Calculated properties

[DFT-PBE] TiSi (space group Cmmm), Nb substituting for Ti, 1 in 16: density of states N(E) averaged over approximately EF ± 0.4 eV = 0.621 states/eV per atom
[PBE+D4] C15 CaAl2, La_Ca, 25% La: density of states N(E) averaged over approximately EF ± 0.4 eV = 0.515 states/eV per atom
[DFT-PBE] L12 TiRh3: density of states N(E) averaged over approximately EF ± 0.4 eV = 0.869 states/eV per atom
[DFT (r2SCAN)] Ti2AlN3 (space group P-1), neutral V_N (site 3 of 4), 36-atom cell: density of states N(E) averaged over approximately EF ± 0.4 eV = 0.257 states/eV per atom
[r2SCAN+SOC] Ni4AuCuSn2 (space group R-3m), Cd substituting for Sn, 1 in 8: density of states N(E) averaged over approximately EF ± 0.4 eV = 0.549 states/eV per atom
[DFT-PBEsol] NiP (space group Pbca): density of states N(E) averaged over approximately EF ± 0.4 eV = 0.373 states/eV per atom
[DFT (r2SCAN)] NbWCN (space group P3m1), Sn_W, 1 in 9: density of states N(E) averaged over approximately EF ± 0.4 eV = 0.311 states/eV per atom
[optB88-vdW] HfTiSi3Ge (space group Cm), Mo_Ti (site 1 of 2), 1 in 4: density of states N(E) averaged over approximately EF ± 0.4 eV = 0.383 states/eV per atom
[vdW-DF2] Hf3ZrCN3 (space group I4mm), neutral V_Hf (next to 2 C and 4 N), 32-atom cell: density of states N(E) averaged over approximately EF ± 0.4 eV = 0.225 states/eV per atom
[MS2] Zr2NiAs2 (space group P6_3/mmc), Sc_Zr, 25% Sc: density of states N(E) averaged over approximately EF ± 0.4 eV = 0.293 states/eV per atom
[DFT-PBE] Fe6PtNi (space group P4/mmm), neutral Fe vacancy (next to 10 Fe and 4 Pt), 32-atom cell: density of states N(E) averaged over approximately EF ± 0.4 eV = 0.920 states/eV per atom, spin polarisation near the Fermi level = -64.08 %, net μ_spin per cell = 68.36 μ_B, maximum local spin moment = 2.927 μ_B
[DFT-PBEsol] perovskite-type ScRh3B, C_B, 25% C: density of states N(E) averaged over approximately EF ± 0.4 eV = 0.471 states/eV per atom
[DFT-PBEsol] HfZr3CN3 (space group Amm2): density of states N(E) averaged over approximately EF ± 0.4 eV = 0.276 states/eV per atom
[DFT (r2SCAN)] Hf4CN2 (space group Cmme): density of states N(E) averaged over approximately EF ± 0.4 eV = 0.448 states/eV per atom
[DFT-PBEsol] Li3Cu2O4 (space group C2/m): density of states N(E) averaged over approximately EF ± 0.4 eV = 0.296 states/eV per atom, spin polarisation near the Fermi level = 46.80 %, maximum local spin moment = 0.253 μ_B
[PBE+D3(BJ)] Li9Ge4 (space group P6_3/mmc): density of states N(E) averaged over approximately EF ± 0.4 eV = 0.207 states/eV per atom